| crystal | symmetry | system | functional | result |
|---|---|---|---|---|
| Ca3HfZr2N6 | C2/m | - | SOGGA | energy of formation -1.7 eV per atom |
| cubic AgPt7 | Fm-3m | - | r2SCAN | volume 15 Å³ per atom |
| tetragonal AlW | P4/nmm | - | OFR2 | density of states within about 0.2 eV of the Fermi level 0.453 states/eV per atom; mean Fermi velocity 4.709 10⁵ m/s |
| RaAlInTe4 | I222 | +2.4% uniaxial strain along [100] | HSE06 | longest distance from Ra to its first shell of neighbours 3.739 Å; mean transverse strain -0.604 % |